DFT results

Q: What does r²SCAN give for V_O + H near the interface of a-SiO₂ on a-InGaZnO₄ (model 2) (distance from interface 2 into the amorphous InGaZnO₄: 2.1 Å) (remark: one site in one model; one charge is only metastable; the glass itself may hold the carrier; the passivant doesn't stay bonded at the defect; its depth differs with its charge; the same calculation in HSE06 missed its lab check)?
A: The thermodynamic charge-state transition energy (+3/+1) measured from the valence band top of amorphous InGaZnO₄ is 2.10 eV.

Task: estimate the r2SCAN on r2SCAN+rVV10 geometries result for intact adsorbed Ti(NMe2)4 on a-Si₃N₄ with 4.3 NH₂ sites and 4.3 NH sites per nm² of surface (surface concentration Γ = 0.86 nm⁻²) (remark: one small patch, and a learned potential made the glass; the surface is metastable, as it has a lower form; partly dissociated, with a bond stretched by over 18%; a bond of the surface opens).
Answer: E_vac(with adsorbate) − E_vac(without adsorbate) -0.17 eV

Task: estimate the r2SCAN+rVV10 result for one Y atom on suspended single-layer 1H-MoS₂ with one O substituting for S on the upper side (landing site for approach from below).
Answer: net atomic charge of Y from Bader analysis 1.72 e, μ_Y (Hirshfeld) 0.16 μB, net spin moment 1 μB, d_min(Y–S) 2.44 Å and d_min(Y–Mo) 3.44 Å

Q: What does r2SCAN+rVV10 give for the reaction ZrCl2* + 2 F* → Zr vacancy + ZrF2Cl2(g) at a top Zr atom (originally bonded to 6 F) on β-ZrF₄(100) surface (A = 1.54 nm² per surface cell) (remark: not checked against measurements)?
A: The desorption energy (E_des) of the etch product is 3.25 eV.

Task: estimate the TASK result for extra H atom at an interstitial site near the amorphous Al₂O₃/amorphous In₃GaZn₂O₈ interface (host a-In₃GaZn₂O₈, depth from interface 1: 5.3 Å, bonded neighbors: 1 O at q = +1, 1 In and 1 Zn at q = -1) (remark: one site in one model; shallow levels aren't counted).
Answer: equilibrium charge state over the entire bandgap of amorphous In₃GaZn₂O₈ 1 e

Task: estimate the PBE0-D3(BJ) result for the gas-phase reaction Ta(NtBu)(NEt2)3 → Ta(NtBu)(NHEt)(NEt2)2 + C2H4.
Answer: magnitude of the imaginary vibrational frequency at the first-order saddle point 735 cm-1, breaking C-H bond length in the transition state 1.753 Å, breaking N-C bond length in the transition state 1.558 Å and length of the incipient N-H bond at the first-order saddle point 1.129 Å

Task: estimate the rev-vdW-DF2//PBE0-D3(BJ) result for the gas-phase reaction Si(CH3)3(N(C(CH3)(NCH3))(CH3)) → HMe-amd + Si(CH2)(CH3)2 (HMe-amd: N,N'-dimethylacetamidine) (remark: not checked against measurements).
Answer: ΔH_r(T = 298 K) 243.6 kJ mol⁻¹

Q: What does HSE06 give for a Si dangling bond (backed by three Si, a centre of the Pb family) near the interface of SiO2 on Si(001) under 1.5% biaxial compression (0.9 Å into Si from interface 1, E_F = E_VBM(Si), H₂ molecule reference) (remark: one site in one model; not checked against measurements)?
A: The defect formation energy with the hydrogen-passivated site as the starting structure, charge +1 is 1.24 eV, the defect formation energy with the hydrogen-passivated site as the starting structure, charge 0 is 1.15 eV and the defect formation energy with the hydrogen-passivated site as the starting structure, charge -1 is 1.87 eV.

Q: What does RPBE//r2SCAN+rVV10 give for the etch step *Nb + *F → NbF(g) (the Nb is an adatom, and takes F from the terrace) on Nb(110) with 0.8 F per nm² on its terrace (1.23 nm² cell) (remark: not checked against measurements; the open-shell product is less sure)?
A: The overall reaction energy to the desorbed products is 4.41 eV and the desorption energy of the gaseous product relative to its most stable adsorbed state found is 4.36 eV.

Task: estimate the RPBE//rev-vdW-DF2 result for CHNC(CH₃)NC on Ru(101̄5) (remark: the same calculation in rev-vdW-DF2 missed its lab check).
Answer: ΔE_f (vs. CH₄(g), NH₃(g), H₂(g)) 6.22 eV

Task: estimate the r2SCAN+rVV10 result for (Mg, Hf)-codoped w-AlN with Mg on 8.33% and Hf on 8.33% of cation sites ((0001) film, in-plane biaxial strain -1%, a single quasi-random Al₄₀Mg₄Hf₄N₄₈ configuration).
Answer: mass density ρ 4.125 g/cm3, effective IR-active phonon frequency for E ⊥ c 657 cm-1 and effective polar optical phonon frequency parallel to the c axis 566 cm-1

Q: What does RPBE//rev-vdW-DF2 give for CH₃C(CH₃)OH(a) → CH₃C(CH₃)O(a) + H(a) on the Mo(110) facet (remark: not checked against measurements)?
A: The Δ_rE for separately adsorbed species is -1.31 eV.